Cr4ZnC2P (P-6m2, No. 187), In replacing Zn, site fraction 1/4 | PBEsol (remark: doubtful: the cells may be in different spin or electronic states, so their differences needn't come from the stated change) | substitution energy: 0.0 eV
AgZn2InTe4 (I-42m, No. 121) | r2SCAN | calculated widest gap near the Fermi level: 1.057 eV | calculated gap between filled and empty levels: 1.057 eV
SrLa2Sn2(100) surface (P4/mbm, No. 127), film thickness 4.5 Å | PBEsol | surface energy: 1.0 J/m²
CeCo2Ge2 (I4/mmm, No. 139) | PBEsol | largest spin moment on one atom: 0.410 μB
Ba3Lu2O6 (I4/mmm, No. 139) | HISS+SOC | calculated smallest direct gap: 4.510 eV
ZrTiSe4 (P2/m, No. 10), Cl replacing Se (next to 1 Ti and 2 Zr), site fraction 1/16 | rVV10 | density of states within about 0.4 eV of the Fermi level: 0.406 states/eV per atom
Cs2IrOCl5 (Cmcm, No. 63), neutral vacancy on the Ir sublattice, vs. pure elements, 36 atoms/cell | HSE06 (remark: doubtful: it includes the strain energy of another functional's geometry) | defect formation energy: 6.5 eV
Hg2Ge2P3As (C2, No. 5), Se replacing P (site 2 of 2), site fraction 1/12 | HSE06 (remark: doubtful) | substitution energy: 0.4 eV